At the HSE06 on r2SCAN geometries level, Si (Fd-3m) with Se on 3.12% of the Si sites (1.5×10²¹ cm⁻³) (periodic array of neutral dopants, at the undoped r2SCAN lattice, no spin-orbit coupling) (remark: not checked against measurements; its carriers are neither clearly free nor bound) shows a doping-induced valence band edge shift (aligned at the host cores) of -0.188 eV, a remaining spectral weight at the top of the valence band of 94 % and an atom-projected weight of Se at the valence band edge E_V of 3.5 %.

According to r2SCAN, AlP:Zn (F-43m, [Zn] = 1.5×10²¹ cm⁻³, 6.25% of the Al sublattice) (periodic charge-neutral doping, pristine r2SCAN lattice constants, SOC not included) (remark: not checked against measurements) has a doping-induced valence band edge shift (aligned at the host cores) of 0.190 eV, a remaining spectral weight at the top of the valence band of 89 %, an atom-projected weight of Zn at the valence band edge E_V of 5.3 %, an E_C(doped) − E_C(undoped) with the host cores aligned of 0.133 eV, a Bloch character retained by the conduction band edge of 98 % and an atom-projected weight of Zn at the conduction band edge E_C of 2.7 %.

At the TASK on r2SCAN+rVV10 geometries level, 2H-MoSe2 (P63/mmc) with S on 6.25% of the Se sites (2.0×10²¹ cm⁻³) (bulk layered crystal, periodic array of neutral dopants, at the undoped r2SCAN+rVV10 lattice, no spin-orbit coupling) (remark: not checked against measurements) shows a doping-induced valence band edge shift (aligned at the host cores) of 0.014 eV, a remaining spectral weight at the top of the valence band of 99 %, an atom-projected weight of S at the valence band edge E_V of 2.4 %, an E_C(doped) − E_C(undoped) with the host cores aligned of 0.027 eV, a Bloch character retained by the conduction band edge of 85 % and an atom-projected weight of S at the conduction band edge E_C of 1.0 %.

According to HSE06 on r2SCAN geometries, InAs (F-43m) with P on 3.12% of the As sites (5.6×10²⁰ cm⁻³) (periodic array of neutral dopants, at the undoped r2SCAN+rVV10 lattice, no spin-orbit coupling) (remark: not checked against measurements) has a doping-induced valence band edge shift (aligned at the host cores) of -0.012 eV, a remaining spectral weight at the top of the valence band of 100 %, an atom-projected weight of P at the valence band edge E_V of 1.9 %, an E_C(doped) − E_C(undoped) with the host cores aligned of -0.001 eV, a Bloch character retained by the conduction band edge of 100 % and an atom-projected weight of P at the conduction band edge E_C of 1.6 %.

At the r2SCAN level, Si-doped InSb (F-43m, 2.3×10²⁰ cm⁻³, 1.56% of Sb sites substituted) (without spin-orbit coupling, r2SCAN+rVV10 cell size and shape kept as before doping, periodically spaced neutral dopants) (remark: not checked against measurements) shows a doping-induced valence band edge shift (aligned at the host cores) of 0.024 eV, a remaining spectral weight at the top of the valence band of 99 %, an atom-projected weight of Si at the valence band edge E_V of 0.9 %, an E_C(doped) − E_C(undoped) with the host cores aligned of 0.023 eV, a Bloch character retained by the conduction band edge of 100 % and an atom-projected weight of Si at the conduction band edge E_C of 0.6 %.

According to HSE06 on r2SCAN geometries, GaAlAs2 (P-4m2) with Mg on 12.5% of the Ga sites (1.4×10²¹ cm⁻³) (ordered alloy, periodic array of neutral dopants, at the undoped r2SCAN lattice, no spin-orbit coupling) (remark: not checked against measurements) has a doping-induced valence band edge shift (aligned at the host cores) of 0.088 eV, a remaining spectral weight at the top of the valence band of 97 %, an atom-projected weight of Mg at the valence band edge E_V of 0.8 %, an E_C(doped) − E_C(undoped) with the host cores aligned of 0.210 eV, a Bloch character retained by the conduction band edge of 87 % and an atom-projected weight of Mg at the conduction band edge E_C of 0.9 %.

According to r2SCAN on r2SCAN+rVV10 geometries, Re-doped 2H-MoS2 (P63/mmc) with 4.17% of Mo sites substituted (7.7×10²⁰ cm⁻³) (non-SOC calculation, bulk layered phase, ordered array of charge-neutral dopants, undoped lattice constants from r2SCAN+rVV10) (remark: not checked against measurements) has a doping-induced valence band edge shift (aligned at the host cores) of -0.036 eV, a remaining spectral weight at the top of the valence band of 99 %, an atom-projected weight of Re at the valence band edge E_V of 2.4 %, an E_C(doped) − E_C(undoped) with the host cores aligned of -0.048 eV, a Bloch character retained by the conduction band edge of 86 % and an atom-projected weight of Re at the conduction band edge E_C of 8.1 %.

According to LAK on r2SCAN+rVV10 geometries, 2H-MoS2 (space group P63/mmc) doped with 2.3×10²¹ cm⁻³ fluorine occupying 6.25% of the sulfur sites (bulk vdW solid, neutral dopant array, undoped-host lattice parameters from r2SCAN+rVV10, site point group m, SOC off) (remark: not checked against measurements; another form is close in energy, and other methods may prefer it) has a doping-induced valence band edge shift (aligned at the host cores) of -0.048 eV, a remaining spectral weight at the top of the valence band of 95 %, an atom-projected weight of F at the valence band edge E_V of 0.6 %, a difference in valence band edge energy between spin channels (minority minus majority) of 0.047 eV, an E_C(doped) − E_C(undoped) with the host cores aligned of 0.000 eV and a Bloch character retained by the conduction band edge of 84 %.